Computed values

a free-standing (-101) film of 8 cation layers cut from monoclinic (P21/c) HfO2, with 1 HCl taken up on each face per 35 Å² cell
functional: r2SCAN+rVV10
remark: not checked against measurements; sensitive to the arrangement of H; the k-mesh can miss a band edge
ionization energy averaged over both surfaces: 8.03 eV
electron affinity referenced to the mean vacuum level of the two surfaces: 3.46 eV
calculated energy band gap (counting any surface states): 4.57 eV

free-standing ZrO2 slab (parent phase: polar orthorhombic Pca21, orientation: (001), cation layers: 4), polar along c, added OH⁻/H⁺ ion pairs at 1 per 27 Å² cell, anion on the positive face and cation on the negative
functional: one-shot HSE06 on r2SCAN+rVV10 orbitals and geometries
remark: not checked against measurements; sensitive to the arrangement of H; the k-mesh can miss a band edge
ionization potential of the positively poled surface: 7.15 eV
VBM depth below the vacuum level of the negative polar face: 7.21 eV
electron affinity χ of the positively poled surface: 2.30 eV
electron affinity (negative polarization face): 2.36 eV
calculated energy band gap (counting any surface states): 4.85 eV

free-standing Hf0.5Zr0.5O2 slab (parent phase: polar orthorhombic Pca21, orientation: (010), cation layers: 6), polarization along c, alternating Hf/Zr cation planes, 27 Å² surface cell with 1 O added per face in a peroxo configuration
functional: r2SCAN+rVV10
remark: not checked against measurements; the k-mesh can miss a band edge
depth of the valence band maximum below the higher of the two surface vacuum levels: 7.28 eV
E_vac − E_VBM at the surface with the lower E_vac: 7.17 eV
electron affinity referenced to the higher of the slab's two vacuum levels: 3.27 eV
electron affinity (EA) on the lower-vacuum-level side: 3.17 eV
calculated energy band gap (counting any surface states): 4.01 eV